Si$_{0.5}$Ge$_{0.5}$(100)-(2×1) with the dangling bond of every dimer atom saturated by one H, surface Ge atom (bonded to H and 2 Ge, and to Ge of the adsorbate; level with the adsorbate-free surface's top heavy atom) beside reacted GeCl4 (split into Cl3Ge (on Ge) and Cl (on Si)), coverage 0.82 per nm² / HSE06 ΔSCF on r2SCAN+rVV10 geometries (remark: its lab check passed, but had no case like this; one random arrangement of the alloy; a 3p hole stands in for the 3d one; other products may be lower) / Ge 3d5/2 binding energy (referenced to the vacuum level of the adsorbate-free surface, calibrated to one measured line) 34.14 eV / Ge 3d5/2 binding energy shift relative to the substrate peak 0.45 eV
bare Ge(111), with adatoms and rest atoms (2×2), surface Ge atom (bonded to 4 Ge; 1.4 Å below the surface's top heavy atom; one of 9 alike) / r2SCAN ΔSCF on r2SCAN+rVV10 geometries (remark: the real surface's full reconstruction is left out; a 3p hole stands in for the 3d one) / Ge 3d5/2 binding energy (referenced to the vacuum level, calibrated to one measured line) 33.55 eV / Ge 3d5/2 binding energy shift relative to the substrate peak -0.28 eV / Ge 3d5/2 initial-state shift vs. the substrate line -0.18 eV / final-state (screening) contribution to the Ge 3d5/2 binding energy shift from the substrate line -0.10 eV
gaseous bis(1-dimethylamino-2-methyl-2-propoxo)germanium (Ge(dmamp)2), Ge atom (bonded to 2 O and N), isolated molecule / RPBE ΔSCF on r2SCAN+rVV10 geometries (remark: a 3p hole stands in for the 3d one) / Ge 3d5/2 binding energy (referenced to the vacuum level, calibrated to one measured line) 34.68 eV / Ge 3d5/2 binding energy shift relative to Ge bonded to 4 H in gas-phase GeH$_4$ -2.17 eV
(101) face of alpha-cristobalite SiO$_2$ carrying 4.9 hydroxyls per square nanometre as single silanols, Ge atom (in Cl3GeH2HfO3; bonded to 3 O, and to O of the surface) of the adsorbed product of the step Ge-O-H* + HfCl4 → Ge-O-HfCl3* + HCl (earlier: GeCl4 binds at O-H and loses Cl as HCl, then H2O replaces the grafted group's Cl with OH, releasing HCl (three times)), coverage 0.61 per nm² / PBEsol ΔSCF on r2SCAN+rVV10 geometries (remark: its lab check passed, but had no case like this; a 3p hole stands in for the 3d one; the product may have lower forms) / Ge 3d5/2 binding energy (referenced to the vacuum level of the adsorbate-free surface, calibrated to one measured line) 37.68 eV
rutile GeO$_2$ (110) surface after fluorination (5.6 × 10¹⁴ terminal and 5.6 × 10¹⁴ bridging F atoms/cm²), surface Ge atom (bonded to 4 O and 2 F; 1.9 Å below the surface's top heavy atom; one of 6 alike) / PBEsol ΔSCF on r2SCAN+rVV10 geometries (remark: its lab check passed, but had no case like this; a 3p hole stands in for the 3d one) / Ge 3d5/2 binding energy (referenced to the vacuum level, calibrated to one measured line) 40.14 eV / Ge 3d5/2 binding energy shift relative to the substrate peak 0.71 eV